First-principles data

compound	space group	case	theory	remark	result
aqueous conversion of [Fe(C2H4NO2)2(H2O)2]⁺ (octahedral, sextet, ligand bound by 2 amine N and 2 carboxyl O) to [Fe(C2H4NO2)(C2H5NO2)(OH)(H2O)3]⁺ (octahedral, sextet, ligand bound by 1 amine N and 1 carboxyl O, protonated at amine N)	-	balanced by liquid water; ligand, in any protonation state: glycinate	ωB97M-V/SMD//B3LYP-D4 with 12 explicit outer waters and a learned potential's vibrations	not checked against measurements; unsure by about 10 kJ/mol	standard Gibbs energy change at 25 °C 22.0 kJ/mol
Li2Ga	No. 63	crystal structure from r2SCAN, cell edges c, a, b in order of increasing length	r2SCAN with spin–orbit coupling	-	mean Fermi velocity 9.43 ×10⁵ m/s
Ga-substituted AlN in the rocksalt structure (Ga cation-site fraction 8.33%)	-	unstressed, disorder represented by a single Al44Ga4N48 quasirandom cell	DFT (r2SCAN)	-	lattice constant a 4.055 Å
Al diffusion along the coincidence interface of Cu(111) with N-terminated WC-type TaN(0001)	-	matched at 4:3 surface cells, rotated by 30°, TaN strained by -0.6% and -0.6%	RPBE	the same calculation in r2SCAN missed its lab check; an idealized interface	activation energy including any defect formation (along [-101]) 0.66 eV; activation energy including any defect formation (along [1-21]) 0.66 eV; activation energy in the easiest direction minus the bulk's -0.98 eV; activation energy in the easiest direction minus the bulk's, plus the segregation energy -1.55 eV